Q: What does vdW-DF2 give for Al$_6$Cu$_2$IrRu$_3$ [P4mm, no. 99]?
A: The density of states N(E) averaged over approximately E$_F$ ± 0.4 eV is 0.427 states/eV per atom.

Task: estimate the r2SCAN result for the (110) surface of In$_4$MgCa$_3$ [P4/mmm, no. 123] (7.9 Å film) (remark: doubtful: the cell's symmetry or starting geometry may have kept it from a lower structure).
Answer: work function 3.50 eV